[PBEsol] rhombohedral ZrNbCN [R3m, #160]: density of states within about 0.4 eV of the Fermi level = 0.324 states/eV per atom
[PBEsol] tetragonal strontium lanthanum copper oxide (SrLaCuO4) [I4mm, #107], neutral La monovacancy, 35-atom cell: density of states within about 0.4 eV of the Fermi level = 0.306 states/eV per atom
[PBE] cubic calcium palladium oxide (CaPd3O4) [Pm-3n, #223], O-site H, 1 in 16: density of states within about 0.4 eV of the Fermi level = 0.259 states/eV per atom
[r2SCAN] rhombohedral ZrWCO [R3m, #160], Zr-site Hf, 1 in 7: density of states within about 0.4 eV of the Fermi level = 0.311 states/eV per atom
[AM05] hexagonal Ti3SeS2 [P-6m2, #187], Ti-site Mn (next to 3 S and 3 Se), 1 in 12: density of states within about 0.4 eV of the Fermi level = 0.442 states/eV per atom, spin polarisation near the Fermi level = 13.53 %, net spin moment of the cell = 2.885 μB, largest spin moment on one atom = 3.240 μB
[PBEsol] fluorite-type AuGa2: density of states within about 0.4 eV of the Fermi level = 0.299 states/eV per atom
[PBE] Ti3HfCN3 [P4/mmm], neutral C vacancy, 32-atom cell: density of states within about 0.4 eV of the Fermi level = 0.417 states/eV per atom
[LAK] Cr2CGe MAX phase [P63/mmc, #194], neutral H at an interstitial site, 32-atom cell: density of states within about 0.4 eV of the Fermi level = 0.833 states/eV per atom
[LDA] rhombohedral Si4CGe3 [R3m, #160], Si-site In (next to 4 Ge), 6.25% In: density of states within about 0.4 eV of the Fermi level = 0.115 states/eV per atom
[WC] tetragonal lanthanum gold silicide (LaAu2Si2) [I4/mmm, #139], Au-site Li, 1 in 10: density of states within about 0.4 eV of the Fermi level = 0.276 states/eV per atom
[revPBE] rhombohedral Ti2CN [R-3m, #166]: density of states within about 0.4 eV of the Fermi level = 0.317 states/eV per atom
[PBEsol+D3] hexagonal copper(II) sulphide, Cu-site Ag (3-fold site), 16.7% Ag: density of states within about 0.4 eV of the Fermi level = 0.321 states/eV per atom